DFT (LDA) gives Sn₂SbI (P6̄m2, no. 187) (remark: doubtful: differences from other cells or methods may come from unequal k-meshes, smearings or other settings) a bulk modulus of 39 GPa.
DFT-PBE predicts that RuRhCo₈ (P3m1, no. 156) (uniaxial [112̄0] strain of -1%) has a cell parameter a of 2.572 angstrom, a unit-cell parameter c of 20.31 angstrom, a ρ of 9.709 g/cm3, a mean nearest-neighbour distance of 2.486 angstrom, a shortest Rh nearest-neighbour distance of 2.545 angstrom and a distance from Rh to its farthest first-shell neighbor of 2.613 angstrom.
DFT-PBE predicts that MgCd₃S₃Se (Pm, no. 6) has a ρ of 4.243 g/cm3, a mean nearest-neighbour distance of 2.540 angstrom, a cell parameter a of 6.857 angstrom, a unit-cell parameter b of 4.209 angstrom, a unit-cell parameter c of 7.277 angstrom and an angle β between the conventional lattice vectors a and c of 90.00 degrees.
rev-vdW-DF2 predicts that IrNiSi₄ (R3̄m, no. 166) (at a pressure of 2.5 GPa) has a theoretical electronic band gap of 0.00 eV.
PBEsol+D3(BJ) predicts that tetragonal barium peroxide (I4/mmm, no. 139) (+3.6% [001]/[100] shear strain) has an electron effective mass of 0.56 m0.
DFT-PBEsol gives Ge₂SeTe (Cm, no. 8) (+2% (010) biaxial strain, out-of-plane dimension fixed) a strain energy Es of 5.789 meV per atom and an average in-plane stress (σxx + σyy)/2 (tensile > 0) of 1.905 GPa.
SevenNet-0+D3(BJ) (machine-learned potential) predicts that Sr₂GaTaO₆ (strontium gallium tantalate) (C2/m, no. 12) has a formation enthalpy of -2.89 eV/atom.
optB86b-vdW gives AlGaN₂ (P3m1, no. 156) (uniaxial [11̄00] strain of -0.5%) a hole effective mass mh* harmonically averaged over directions of 0.640 m0, a strain energy Es of 0.273 meV per atom and a uniaxial stress (tension positive) of -1.510 GPa.
HSE06@PBE predicts that W₂Mo₂S₃Se₅ (Pm, no. 6) (+1.2% equibiaxial strain in (001)) has a theoretical electronic band gap of 1.15 eV.
DFT-PBEsol predicts that Ba₂ZrSnO₆ (P4/mmm, no. 123) (remark: without LO-TO splitting) has a highest-frequency Γ mode without LO–TO splitting of 713 cm^-1.
DFT (LDA) predicts that SnGe₂ (P3m1, no. 156) has a formation enthalpy of 0.06 eV/atom.
MACE-MPA-0 (machine-learned potential) gives YSc₂InN₄ (I4̄m2, no. 119) (uniaxial [001] strain of -3%) a cell volume per atom of 12.5 A^3/atom.
DFT-PBE gives CaZn₂ (Imma, no. 74) an electronic density of states near the Fermi level (within about 0.2 eV) of 0.516 states/eV per atom.
PBE+D3(BJ) gives AlB₅N₆ (Amm2, no. 38) a formation enthalpy of -1.03 eV/atom.
DFT-PBE gives Sr2TiTaO6 (P4/mmm) (+1.5% uniaxial strain along [100]) a unit-cell parameter c of 8.009 angstrom, a ρ of 6.367 g/cm3, a mean nearest-neighbour distance of 2.150 angstrom, a shortest Sr nearest-neighbour distance of 2.719 angstrom, a distance from Sr to its farthest first-shell neighbor of 2.969 angstrom and a mean strain normal to the load axis of -0.306 %.
DFT-PBE gives Cd₄ZnTe₅ (Imm2, no. 44) a cell parameter a of 4.611 angstrom, a unit-cell parameter b of 23.10 angstrom, a unit-cell parameter c of 6.533 angstrom, a ρ of 5.503 g/cm3, a mean nearest-neighbour distance of 2.790 angstrom and a shortest Cd nearest-neighbour distance of 2.850 angstrom.
DFT-r2SCAN predicts that Sr₇MnIr₂O₁₂ (R32, no. 155) has a total magnetic moment per atom of 0.31 μB/atom.
DFT-PBE predicts that HfZrN₂ (P4/mmm, no. 123) has a ρ of 10.39 g/cm3, a mean nearest-neighbour distance of 2.282 angstrom, a cell parameter a of 3.228 angstrom, a unit-cell parameter c of 4.565 angstrom and a mean N-site bond distance (CN = 6) of 2.283 angstrom.
DFT-PBEsol gives HgZn2SeTe2 (P3m1) (+3% biaxial strain in the (10-10) plane) (remark: without LO-TO splitting) a highest-frequency Γ mode without LO–TO splitting of 199 cm^-1.
DFT-PBEsol predicts that In₄Al₂B₂Sb₃As₅ (Pm, no. 6) has a cell volume per atom of 25.5 A^3/atom.
DFT-PBE predicts that InScO₃ (R3c, no. 161) (remark: without LO-TO splitting) has a highest-frequency Γ mode without LO–TO splitting of 606 cm^-1.
MACE-MPA-0 (machine-learned potential) gives Ba₂TiSnO₆ (Pmm2, no. 25) a cell volume per atom of 14.0 A^3/atom.
LDA (VWN) predicts that Ca3ZnF8 (Cmmm) (remark: doubtful) has a hole effective mass mh* harmonically averaged over directions of 4.664 m0.
SCAN predicts that KPb2Br5 (I4/mcm) has a theoretical electronic band gap of 3.21 eV. As measured, KPb2Br5 (monoclinic, P21/c) has a band gap of 4.12 eV.